At the r2SCAN level, AgAuGa2Se4 in I-4 (under uniaxial strain of +0.75% in the [100] direction) shows a strain energy per atom of 0.161 meV/atom and a tension-positive uniaxial stress of 0.284 GPa. According to SevenNet-0 (machine-learned potential), SrCaAg2AsP in P-3m1 (+3% equibiaxial strain in (0001), other strain components zero) has a strain energy per atom of 20.23 meV/atom and an average in-plane stress (σ_xx + σ_yy)/2 (tensile > 0) of 4.314 GPa. According to PBEsol, InGa5P2Sb4 in P3m1 (+1.5% biaxial strain parallel to (0001)) has a strain energy per atom of 4.225 meV/atom and an average in-plane stress (σ_xx + σ_yy)/2 (tensile > 0) of 1.750 GPa. At the PBEsol level, Ti2CoNiSi2 in R3m (+1% biaxial strain parallel to (0001)) shows a strain energy per atom of 1.652 meV/atom and an average in-plane stress (σ_xx + σ_yy)/2 (tensile > 0) of 1.862 GPa. According to PBEsol, 87R-SiC in R3m (+1.5% [1-100] uniaxial strain, lateral dimensions fixed) has a strain energy per atom of 3.516 meV/atom and a tension-positive uniaxial stress of 7.196 GPa. At the EAM (force field) level, CuTi4Al5 in P4/mmm (+2.25% shear strain between [001] and [110]) shows a strain energy per atom of 0.834 meV/atom and a stress in shear of 0.704 GPa. According to PET-OMat-S (machine-learned potential), indium beta-alumina (InAl11O17) (+2% equibiaxial strain in (10-10), other strain components zero) has a strain energy per atom of 9.164 meV/atom and an average in-plane stress (σ_xx + σ_yy)/2 (tensile > 0) of 6.411 GPa. According to r2SCAN, Ba2LaTaO6 in C2/m (under uniaxial strain of +0.5% in the [100] direction) has a strain energy per atom of 0.162 meV/atom and a tension-positive uniaxial stress of 0.795 GPa.